DFT results

Within PBEsol, K2MnCl5Br in I4mm is found to have an electron effective mass m* of 0.72 mₑ. Within LAK, the lead magnesium hydride PbMg2H6 in P4/mmm is found to have an electron effective mass m* of 0.42 mₑ. ZnSeO4 in I41/a was studied in r²SCAN+rVV10, where its electron effective mass m* equals 0.34 mₑ. LiK2AlCl6 in Fm-3m was studied in r2SCAN, where its electron effective mass m* equals 0.59 mₑ.